Calculations on a neutral O interstitial in Ti3MoAl8 (Imm2) (24-atom cell, from the pure elements) with DFT-PBEsol yield an energy of formation of -2.53 eV.
With LAK, we obtain for a neutral Se vacancy in 1T-PtSe2 (P-3m1) (27-atom cell) a density of states N(E) averaged over approximately EF ± 0.4 eV of 0.268 states/eV per atom.
With PET-OMat-S (machine-learned potential), we obtain for neutral interstitial N in φ-AgIn2 (in the silver-rich limit, using a cell of 24 atoms) an energy of formation of 1.36 eV.
With DFT-PBE, we obtain for the (110) surface of MnFeNi2 (Pmmm) (8.3 Å film) a γ_surf of 1.84 J m-2.
With DFT (r2SCAN), we obtain for Ag at the Au position (next to 1 Au, 4 Cu and 5 In) in Au3CuIn2 (P4mm, #99) (sublattice concentration 1/12) a length of lattice vector a of 3.594 angstrom, a c of 8.506 angstrom, a mean distance between the dopant and its 10 nearest neighbours of 2.878 angstrom and a relative change in mean atomic volume of 0.142 %.
Calculations on a (110)-oriented surface of NaCl-type ThS (10.0 Å thick film) with SevenNet-0 (machine-learned potential) yield a γ_surf of 0.82 J m-2.
With DFT (r2SCAN), we obtain for a neutral Ti-on-Nb antisite in TiNbC2 (R-3m) (28-atom cell, from the pure elements) an energy of formation of -0.72 eV.
With HSE06@PBE, we obtain for a (11-20)-oriented surface of Cd2SeTe (P3m1, #156) (6.8 Å thick film) an electron affinity (EA) of 3.79 eV.